| compound | space group | functional | K<sub>0</sub> [GPa] |
|---|---|---|---|
| triclinic NiV<sub>2</sub>O<sub>6</sub> | - | r2SCAN | 113 |
| Fe2P-type Pt<sub>2</sub>Ge | - | r2SCAN | 186 |
| Sc<sub>2</sub>Pd<sub>3</sub>Si<sub>2</sub> | Pbam, no. 55 | r2SCAN | 147 |
| ordered AgGaTe<sub>1.5</sub>Se<sub>0.5</sub> | C2, no. 5 | r2SCAN+rVV10 | 51 |
| GaAl7N8 | Cm | r2SCAN | 209 |
| Ti<sub>2</sub>Ni<sub>3</sub>P<sub>3</sub> | Pnma, no. 62 | r2SCAN | 186 |
| Li<sub>6</sub>Ni<sub>9</sub>FeO<sub>20</sub> | P-1, no. 2 | r2SCAN+U | 99 |
| Pb<sub>2</sub>AsI | R-3m, no. 166 | r2SCAN+rVV10 | 41 |